cubic AlOsRuZr (F-43m) by TM → volume 15.3 A^3/atom
rhombohedral Al$_{4}$ZnAs$_{4}$Te (R3m) by HSE06 → volume 24.0 A^3/atom
Cu2CdSnS4 (P1) by PBEsol → volume 20.9 A^3/atom
CH5NO2 (Pc), at 1 GPa by vdW-DF2 → volume 8.5 A^3/atom